Formula; Symmetry; Method; Result
Pd2Pt3Zn; Fddd; DFT-r2SCAN; states at the Fermi level 1.10 per eV per atom
Co(ClO4)2; R-3; r2SCAN+rVV10; "mean Bader basin volume (Co) 9.0 Å³; mean Bader basin volume (Cl) 5.4 Å³; mean Bader basin volume (O) 14.0 Å³"
GePS; Pnna; r2SCAN+rVV10; bulk modulus 30 GPa
CaZn2(O2)(PO4)2; Pbcn; DFT-r2SCAN; "hole mass (along c) 7.7 m_e; hole mass (along b) 8.7 m_e; hole mass (along a) 23 m_e"
CoHfF6; C2/m; r2SCAN+U+rVV10; volume 13.0 Å³/atom
CaN; C2/m; DFT-HSE06; sizes of the largest moments within atomic spheres (N) 0.27 μB
CaAlGe2; P-3m1; DFT-r2SCAN; "field gradient Vzz (Ca) 0.61 ×10²¹ V/m²; field gradient's asymmetry (Ca) 0.00; quadrupole coupling size (Ca) 0.598 MHz; highest NQR line (Ca) 0.128 MHz; field gradient Vzz (Al) 0.55 ×10²¹ V/m²; field gradient's asymmetry (Al) 0.00"
Ca3CdSe4; P4/mmm; r2SCAN+rVV10 shifted to the HSE06 gap; "refractive index at long wavelengths 2.47; electronic permittivity 6.09; refractive index at 589 nm 2.74; birefringence at long wavelengths 0.028; birefringence at 589 nm 0.018; onset of direct absorption at 1 per μm 2.15 eV"
Na2CuHgBr6; P1; r2SCAN+rVV10; formation energy -0.96 eV/atom
CuCoOS; P21/m; DFT-r2SCAN; "quadrupole coupling size (Co) 79.7 MHz; highest NQR line (Co) 17.0 MHz; field gradient Vzz (O) -4.03 ×10²¹ V/m²; field gradient's asymmetry (O) 0.80; quadrupole coupling size (O) 2.50 MHz; highest NQR line (O) 0.683 MHz"
C18H14Cl2CoN2; P2/c; r2SCAN+rVV10 shifted to the HSE06 gap; "refractive index at long wavelengths 1.84; electronic permittivity 3.37; refractive index at 589 nm 1.89; birefringence at long wavelengths 0.315; birefringence at 589 nm 0.352; Abbe number 22"
SrCuP2O7; P21/c; r2SCAN shifted to the HSE06 gap; "refractive index at 589 nm (nearly perpendicular to the bc plane) 1.63; refractive index at 589 nm (along b) 1.68; refractive index at 589 nm (at 8° from c) 1.68"